compound  system  functional  remark  gas-phase ΔE_el part of the activation Gibbs energy at 25 °C [kJ mol⁻¹]  continuum solvation contribution to the Gibbs energy of activation at 25 °C [kJ mol⁻¹]  ΔZPVE term in ΔG‡ (25 °C) [kJ mol⁻¹]  thermal enthalpy contribution to the Gibbs free energy of activation at 25 °C [kJ mol⁻¹]  entropy correction (-TΔS) to the Gibbs activation energy at 25 °C [kJ mol⁻¹]
the aqueous cleavage of the Si-C bond of SiF3-CH2SiH3 (a cluster model of SiC or SiCO) by HF2⁻  3 further explicit waters, etchant at 1 mol/L, associative path  ωB97M-V/SMD//B3LYP-D4  this method missed its lab check  88.3  -48.8  4.8  -2.7  60.9
Si–Si bond rupture on H₂O attack in aqueous medium (silicon represented by the cluster SiF3–Si(SiH3)3)  extra explicit H2O: 3, medium: pure water, mechanism: associative  ωB97M-V/SMD//B3LYP-D4  this method missed its lab check  116.7  -101.8  5.3  -3.1  52.0
the aqueous cleavage of the Si-N bond of Si(CH3)(OH)2-NHSiH3 (a cluster model of SiCN) by H3PO4  3 further explicit waters, etchant at 1 mol/L, associative path  ωB97M-V/SMD//B3LYP-D4  this method missed its lab check; ωB97M-V's Si-N barriers are far below those from measured etch rates  -74.4  40.1  16.5  -4.5  65.9
Si–C bond-breaking reaction of Si(OH)3-CH(SiH3)2 (a cluster modeling SiC or SiCO) with OH⁻ in water  3 added explicit waters, c(etchant) = 1 mol/L, along the associative path  ωB97M-V/SMD//B3LYP-D4  this method missed its lab check  37.9  37.2  -1.3  -1.3  2.6
splitting of Si(OSiH3)(CH3)2–OSiH3 (a cluster mimicking low-k organosilica) at the Si–O bond by HF and H3O⁺ acting together in water  3 additional explicit water molecules, 1 M preassociated etchant, direct pathway without adduct formation  ωB97M-V/SMD//B3LYP-D4  this method missed its lab check  14.3  -0.9  7.2  -0.4  57.7
Si–Cl bond cleavage in SiCl(OH)2-Cl by HF2⁻ in aqueous solution  3 added explicit waters, c(etchant) = 1 mol/L, along the associative path  ωB97M-V/SMD//B3LYP-D4  this method missed its lab check  -101.2  66.7  11.3  -1.7  56.3
oxidation of the Ge–Si bond in the SiGe cluster model GeH(GeH3)(SiH3)-SiH3 by H2O2 in aqueous solution  reactants plus 3 explicit H2O, etchant conc. 1 M, multistep oxidative route  ωB97M-V/SMD//B3LYP-D4  this method missed its lab check; ωB97M-V's barriers for Ge and SiGe are far above those from measured etch rates  65.0  22.0  -5.7  1.2  46.8
aqueous cleavage of the Ga-O bond of Ga(OH)2(H2O)-OSn(OH)3 (a cluster model of an oxide of In, Ga, Zn or Sn, such as IGZO or ITO) by F⁻  3 additional explicit H₂O, etchant at 1 mol L⁻¹, path starting with binding of the new group at the metal center  ωB97M-V/SMD//B3LYP-D4  this method missed its lab check; the metal has fewer neighbors than in many solids, so may react far more easily than its film; the metal may hold too few waters; ωB97M-V's barriers on metals are below measured ones; forms with a further bridge, which can be much lower, were left out  53.6  -18.7  -8.7  1.3  -4.9
aqueous cleavage of the Si-O bond of SiH2(OSiH3)-OSiH3 (a cluster model of hydrogen silsesquioxane) by acid hydrolysis with H3O⁺  3 added explicit waters, c(etchant) = 1 mol/L, along the associative path  ωB97M-V/SMD//B3LYP-D4  this method missed its lab check; probably too high, as the hydronium must stay beside the bond  -8.4  30.2  3.2  -3.6  60.1
aqueous Si(OH)F2-OSi(OH)3 + HF reaction (Si–O cleavage, SiO2 cluster model)  3 added explicit waters, c(etchant) = 1 mol/L, along the associative path  ωB97M-V/SMD//B3LYP-D4  this method missed its lab check  -29.7  -4.3  9.6  -3.7  60.5
the aqueous cleavage of the Si-O bond of Si(CH3)3-OSi(OH)3 (a cluster model of a silylated oxide or low-k film) by H2F3⁻  3 further explicit waters, etchant at 1 mol/L, direct path with no adduct  ωB97M-V/SMD//B3LYP-D4  this method missed its lab check  -43.1  50.6  8.5  -1.5  61.2
aqueous Si–Cl bond cleavage in SiH3-Cl by H2O with the assistance of HF  3 added explicit waters, c(etchant) = 1 mol/L, along the associative path  ωB97M-V/SMD//B3LYP-D4  this method missed its lab check  45.5  -57.4  -2.6  -1.3  48.3
Si-H oxidation in Si(SiH3)(SnH3)(OH)-H (SiGeSn model cluster) by CH3COOOH(aq)  reactants plus 3 explicit H2O, etchant conc. 1 M, multistep oxidative route  ωB97M-V/SMD//B3LYP-D4  this method missed its lab check  68.8  -11.6  1.6  -1.9  58.6
the aqueous cleavage of the Ga-As bond of GaCl2(H2O)-AsH2 (a cluster model of GaAs) by acid hydrolysis with H3O⁺  3 further explicit waters, etchant at 1 mol/L, hydrolysis  ωB97M-V/SMD//B3LYP-D4  this method missed its lab check; the metal has fewer neighbors than in many solids, so may react far more easily than its film; the metal may hold too few waters; ωB97M-V's barriers on metals are below measured ones  5.4  2.4  -1.0  -4.1  63.9
breaking of the Si-N bond of the SiN_x model cluster Si(NH2)2(OH)-NHSiH3 by the H3PO4/H3O⁺ pair in water  associative route in 1 M pre-associated etchant with 3 extra explicit solvent waters  ωB97M-V/SMD//B3LYP-D4  this method missed its lab check; probably overstates the barrier, as another protonated group would leave first; ωB97M-V's Si-N barriers are far below those from measured etch rates  132.4  -83.7  -1.4  -4.5  8.6
Ge–Si bond cleavage in Ge(SiH3)3-SiH3 (a cluster model of SiGe) by HF2⁻ in aqueous solution  3 extra explicit H2O, [etchant] = 1 M, direct route, no adduct  ωB97M-V/SMD//B3LYP-D4  this method missed its lab check; ωB97M-V's barriers for Ge and SiGe are far above those from measured etch rates  73.9  52.5  -3.2  2.0  52.4